Computed values

Compound	Symmetry	Method	Result
rhombohedral Re₅Os₂B₄	R-3m	r2SCAN meta-GGA	cohesive energy (E_coh) 7.37 eV/atom; Fermi-level density of states 0.447 per eV per atom
monoclinic NaNiCoF₆	Pc	r2SCAN meta-GGA	cohesive energy (E_coh) 4.13 eV/atom
rhombohedral Cs₄Au₂(CN)Cl	R3m	r2SCAN+rVV10	cohesive energy (E_coh) 3.51 eV/atom
K2RuSbO6	R-3	r2SCAN meta-GGA	cohesive energy (E_coh) 4.30 eV/atom
CoFeF6	R-3	r2SCAN meta-GGA	cohesive energy (E_coh) 4.20 eV/atom
trigonal CoMnS₂	P-3m1	r2SCAN meta-GGA	cohesive energy (E_coh) 4.13 eV/atom
hexagonal RbLu₂ScO₅	P-6m2	r2SCAN+rVV10	cohesive energy (E_coh) 6.61 eV/atom
cubic Ti₃Zn	Pm-3m	r2SCAN meta-GGA	cohesive energy (E_coh) 3.99 eV/atom
rhombohedral NaMoO₃	R-3	r2SCAN meta-GGA	cohesive energy (E_coh) 5.12 eV/atom